Simulation summary

r2SCAN+D3(BJ)-ATM gives a Sb-for-Zr substitution in Hf2S4Se2Zr (P1, No. 1) (1 in 4) a substitutional energy of 4.99 eV.